{"compound": "Ba₂Ca₄SeTe₅", "space_group": "C2/m", "method": "HSE06", "mean interatomic distance between barium and its 6 nearest neighbouring atoms [Å]": 3.374}